Calculated properties

According to PBEsol, antimony on the sulfur site (site 2 of 3) in Cu2MnSiS4 (space group Pmn21) (1 in 16) has a net magnetic moment of the simulation cell (spin only) of 19 μB and a maximum local spin moment of 4.051 μB. At the HSE06 level, the neutral tin vacancy (site 3 of 6) in Sn3GeSi2 (space group Cm) (36-atom cell) shows a calculated occupied-unoccupied gap of 0.000 eV. According to HSE06, a neutral Al vacancy (site 1 of 3) in InAlSb2 (space group Pm) (48-atom cell) has a calculated widest gap in the density of states around EF of 0.918 eV and a calculated occupied-unoccupied gap of 0.000 eV. According to PBEsol, NbW2Al (space group Immm) has an a-axis length of 4.475 Å, a cell parameter along the b axis of 4.478 Å, a lattice constant c of 6.302 Å, a density of 12.82 g/cm3, an average nearest-neighbour interatomic distance of 2.736 Å and an average nearest-neighbor distance around Nb (CN = 8) of 2.737 Å.